DFT results

| compound | space group | theory | remark | isotropic aggregate V_S [km s⁻¹] | Debye temperature from elastic constants [K] |
|---|---|---|---|---|---|
| Ag₂Al₂Se₃Te | C2 | DFT-PBEsol | - | 1.857 | 211.7 |
| Cr₃FeAl₄ | P4/mmm | DFT-PBEsol | not the ground state | 4.257 | 596.8 |